HSE gives Bi2In2CoAg in F222, #22 (remark: doubtful: it relaxed to a cell whose proportions differ from the given one's by over 8%) a lowest zone-center optical phonon frequency (negative if imaginary) of 42.68 1/cm. rVV10 predicts that Ag2TeBr6 in R-3, #148 (on the lattice of Ag2TeCl6) has a lowest zone-center optical phonon frequency (negative if imaginary) of 29.33 1/cm. rVV10 predicts that SOBr2 in P21/m, #11 has a lowest zone-center optical phonon frequency (negative if imaginary) of 34.17 1/cm. HSE predicts that VGe in P213, #198 (on the lattice of RuGe) has a lowest zone-center optical phonon frequency (negative if imaginary) of 119.8 1/cm.